zircon-type NbBO<sub>4</sub> / r2SCAN / strongest infrared line 819 cm-1 / strongest infrared line's intensity 3316 km/mol / total infrared intensity 9206 km/mol / highest polar longitudinal frequency 1143 cm-1
BiIn2SbO8 (Cmmm) / r2SCAN / strongest infrared line 411 cm-1 / strongest infrared line's intensity 3273 km/mol / total infrared intensity 8729 km/mol / highest polar longitudinal frequency 738 cm-1
TiInF<sub>5</sub> (#71) / r²SCAN+U / strongest infrared line 541 cm-1 / strongest infrared line's intensity 1456 km/mol / total infrared intensity 4264 km/mol / highest polar longitudinal frequency 734 cm-1
C5H11CoNO7S (P21) / r²SCAN+rVV10 and HSE06 / strongest infrared line 3174 cm-1 / strongest infrared line's intensity 3031 km/mol / total infrared intensity 16866 km/mol / highest polar longitudinal frequency 3646 cm-1
Cu3TaTe2Se2 (Cmm2) / r²SCAN+rVV10 and r²SCAN / strongest infrared line 275 cm-1 / strongest infrared line's intensity 58.8 km/mol / total infrared intensity 156 km/mol / highest polar longitudinal frequency 279 cm-1
α-magnesium orthosilicate / r2SCAN / strongest infrared line 876 cm-1 / strongest infrared line's intensity 668 km/mol / total infrared intensity 4212 km/mol / highest polar longitudinal frequency 1076 cm-1
Sr<sub>2</sub>GeSe<sub>2</sub>S<sub>2</sub> (#11) / r²SCAN+rVV10 and r²SCAN / strongest infrared line 296 cm-1 / strongest infrared line's intensity 276 km/mol / total infrared intensity 1658 km/mol / highest polar longitudinal frequency 416 cm-1
Ni<sub>3</sub>Mo<sub>2</sub>O<sub>11</sub>Se (#2) / r²SCAN+U and HSE06 / strongest infrared line 559 cm-1 / strongest infrared line's intensity 3153 km/mol / total infrared intensity 12214 km/mol / highest polar longitudinal frequency 1011 cm-1
Rb6Te2O9 (C2/c) / r2SCAN / strongest infrared line 605 cm-1 / strongest infrared line's intensity 631 km/mol / total infrared intensity 5151 km/mol / highest polar longitudinal frequency 810 cm-1
FeLiSi<sub>2</sub>O<sub>6</sub> (#15) / r²SCAN+U and HSE06 / strongest infrared line 869 cm-1 / strongest infrared line's intensity 1624 km/mol / total infrared intensity 8688 km/mol / highest polar longitudinal frequency 1179 cm-1
ThGeO4 (I41/amd) / r2SCAN / strongest infrared line 669 cm-1 / strongest infrared line's intensity 2132 km/mol / total infrared intensity 5425 km/mol / highest polar longitudinal frequency 832 cm-1
UNCl (uranium nitride chloride) (#129) / r²SCAN+U and PBEsol+U / strongest infrared line 332 cm-1 / strongest infrared line's intensity 3127 km/mol / total infrared intensity 4038 km/mol / highest polar longitudinal frequency 618 cm-1